formula  system  theory  remark  largest harmonic wavenumber of the guest species with the host immobilized [cm⁻¹]  2nd highest harmonic vibrational wavenumber of the guest in the rigid glass [cm⁻¹]  3rd largest harmonic wavenumber of the guest species with the host immobilized [cm⁻¹]  4th highest harmonic frequency of the guest (host atoms fixed) [cm⁻¹]  5th highest harmonic frequency of the guest (host atoms fixed) [cm⁻¹]  6th highest harmonic frequency of the guest (host atoms fixed) [cm⁻¹]
amorphous SiO2 of ordinary density, built by bond switching  one N2 molecule, at one cell's lowest site, centred 3.24 Å from the nearest atom of the undisturbed glass, closest contact N to O 3.15 Å, at rest  r2SCAN+rVV10  the glass is a bond-switching model  2490  90  80  60  40  40